Calculated properties

crystal  symmetry  case  theory  remark  result
Nb-Ru compound NbRu8  I4/mmm, no. 139  -  BEEF-vdW  -  density of electronic states g(E) within roughly 0.2 eV on either side of the Fermi level 1.127 states/eV per atom
Pd3Ge (palladium germanide)  Pmmn, no. 59  -  PBEsol  -  average volume per atom 14.4 Å³/atom
rhombohedral WS2  -  strained +4.5% in shear between [1-100] and [11-20]  rev-vdW-DF2  doubtful  electron effective mass 0.57 m₀
K4BeAsP  R3m  -  r2SCAN  -  electron effective mass 0.31 m₀